First-principles data

formula & symmetry & case & method & remark & result \\
\hline
BeZnGe2As4 & I-4 & shear strain of +2.25% between the [100] and [001] directions & DFT-HSE06 & - & calculated bandgap energy 1.19 eV \\
γ-TiAl & - & uniaxial strain ∥ [001]: -3% & DFT-HSE06 & without LO-TO splitting & highest phonon wavenumber at q = 0 (without LO–TO splitting) 317 cm-1 \\